Simulation summary

Compound & Space group & Case & Functional & Remark & Result \\
\hline
(100)-oriented CaY2O2 surface & I4/mmm & 7.8-Å-thick slab & HSE06 & - & work function 2.74 eV \\
Si2Te3 & P-31m & sheet, 3 layers & rVV10 & - & work function 4.88 eV \\
AgGaPtO4 & Imma & Mn substituting for Ag, 1 in 4 & r²SCAN & - & net spin moment of the cell 4.042 μB; largest spin moment on one atom 4.229 μB \\
(001)-oriented AgCuF3 surface & Pnma & 5.5-Å-thick slab & r²SCAN & doubtful & electron affinity 5.88 eV \\
(010)-oriented imiterite Ag2HgS2 surface & - & 11.8-Å-thick slab & r²SCAN & - & surface energy 0.50 J/m2 \\
GeHfO3 & R3m & silver substituting for germanium (AgGe), 1-in-7 replacement & rev-vdW-DF2 & - & calculated widest gap near the Fermi level 2.942 eV; calculated gap between filled and empty levels 0.000 eV \\
La2Pd4AgSb3 & P-4m2 & neutral antimony vacancy defect (VSb) (4-fold site), 30-atom supercell, elemental reference states & HSE06 & doubtful: it includes the strain energy of another functional's geometry & formation energy 3.31 eV \\
MgSc2Hf & R-3m & (10-10) surface, 5.5 Å film & rVV10 & doubtful: it includes the strain energy of another functional's geometry & surface energy 1.39 J/m2 \\
Y6RuSb2 & P-62m & neutral yttrium vacancy defect (VY) (11-fold site), 27-atom supercell, elemental reference states & PBEsol & - & formation energy 2.01 eV \\
YScO3 & Pnma & (001) surface, 8.1 Å film & PBEsol & - & electron affinity 2.30 eV \\
ScIn2Te4 & C2/m & - & rev-vdW-DF2 & - & density of states within about 0.4 eV of the Fermi level 0.427 states/eV per atom \\
Mg13Ag2 & P-1 & - & PBEsol & - & density of states within about 0.4 eV of the Fermi level 0.360 states/eV per atom \\